{"compound": "low-density a-InGaZnO4 (ρ = 4.75 g/cm³)", "system": "O atom (bonded to 1 In and 2 Zn; 3.76 Å from the defect) at an O vacancy (charge +2; the missing O was bonded to 2 Ga and 1 Zn; nearest metals Ga at 2.5 Å, Ga at 2.9 Å, Zn at 3.0 Å, Ga at 3.6 Å and In at 3.8 Å)", "method": "r2SCAN", "remark": "such values missed their lab check; a learned potential made the glass", "¹⁷O C_Q [MHz]": 4.81, "EFG tensor asymmetry": 0.69}
{"compound": "amorphous InGaZnO_x (In/Ga/Zn molar ratio 2/2/1)", "system": "O atom (bonded to 1 In, 1 Ga and 1 Zn at 1.83 to 2.13 Å), non-defective cell, melt-quench realization 5", "method": "r2SCAN with semicore states", "remark": "such values missed their lab check; a learned potential made the glass", "¹⁷O C_Q [MHz]": 3.91}
{"compound": "non-crystalline In-Zn oxide of metal composition In:Zn = 2:1", "system": "O atom (bonded to 2 In and 1 Zn; 2.97 Å from the defect) at interstitial H (charge -1; as H on metal; nearest metals In at 1.9 Å, In at 2.1 Å, In at 3.6 Å, In at 3.7 Å and In at 3.8 Å)", "method": "r2SCAN", "remark": "such values missed their lab check; a learned potential made the glass; usually not the lowest form at this charge", "¹⁷O C_Q [MHz]": 4.95, "EFG tensor asymmetry": 0.52}
{"compound": "amorphous In-Ga-Zn oxide (In:Ga:Zn = 10:1:1)", "system": "O atom (bonded to 4 In; 3.53 Å from the defect) at an O vacancy holding two H (charge +2; as one H on metal and a hydroxyl; the missing O was bonded to 2 In, 1 Ga and 1 Zn; nearest metals In at 2.1 Å, Zn at 2.2 Å, In at 2.2 Å, Ga at 2.4 Å and Ga at 3.7 Å)", "method": "r2SCAN", "remark": "such values missed their lab check; a learned potential made the glass", "¹⁷O C_Q [MHz]": 2.82, "EFG tensor asymmetry": 0.44}
{"compound": "amorphous In2O3", "system": "O atom (bonded to 4 In at 2.14 to 2.32 Å), defect-free, quenched sample 2", "method": "LAK on r2SCAN geometries", "remark": "such values missed their lab check; a learned potential made the glass; the sign means little, as η is near 1", "¹⁷O C_Q [MHz]": -1.52}